Task: estimate the r2SCAN result for a neutral H interstitial in Sc3Au2CuZn3 (P31m) (27-atom cell, from the pure elements).
Answer: formation energy -0.08 eV

Task: estimate the r2SCAN result for a neutral Al-on-Pd antisite in HfFePdAl (I-4m2) (32-atom cell, from the pure elements).
Answer: formation energy 0.98 eV

Q: What does PBEsol give for the Ba_i^{×} defect in Ba2TiSnO6 (No. 38) (30-atom cell, from the pure elements) (remark: doubtful: the cell isn't fully relaxed)?
A: The formation energy is 8.61 eV.

Q: What does LDA give for the Sb_Au^{×} defect in Cs2AuSb (No. 63) (32-atom cell, from the pure elements) (remark: doubtful: it includes the strain energy of another functional's geometry)?
A: The formation energy is 0.09 eV.

Task: estimate the r2SCAN+rVV10 result for the V_Ta^{×} defect (site 1 of 2) in ordered Ta0.6Nb0.4C (No. 71) (50-atom cell, from the pure elements) (remark: doubtful: it includes the strain energy of another functional's geometry).
Answer: formation energy 4.10 eV

Task: estimate the r2SCAN+rVV10 result for a neutral Ba vacancy in NaBaHgSb (F-43m) (32-atom cell, from the pure elements) (remark: doubtful: it includes the strain energy of another functional's geometry).
Answer: formation energy 3.52 eV

Task: estimate the BEEF-vdW result for the V_Ni^{×} defect in TiNiSi4 (No. 12) (36-atom cell, from the pure elements) (remark: doubtful: it includes the strain energy of another functional's geometry).
Answer: formation energy 1.80 eV

Task: estimate the r2SCAN result for the V_Te^{×} defect (next to 4 Hg) in ordered Cd0.25Hg0.75Te (No. 115) (32-atom cell, from the pure elements).
Answer: formation energy 1.81 eV

Task: estimate the LDA result for a neutral Co vacancy in Co4SnSb12 (Im-3) (34-atom cell, from the pure elements) (remark: doubtful).
Answer: formation energy 1.44 eV

Task: estimate the MACE-MPA-0 (machine-learned potential) result for a neutral S interstitial in BaCu3S3 (Pm-3n) (28-atom cell, from the pure elements).
Answer: formation energy 0.56 eV

Task: estimate the vdW-DF2 result for a neutral O interstitial in La4SbP2Se (P2/m) (32-atom cell, from the pure elements) (remark: doubtful: it includes the strain energy of another functional's geometry).
Answer: formation energy -3.84 eV

Q: What does MS0 give for the V_In^{×} defect (site 5 of 6) in In3GaSe2S2 (No. 156) (48-atom cell, from the pure elements) (remark: doubtful: it includes the strain energy of another functional's geometry)?
A: The formation energy is 3.36 eV.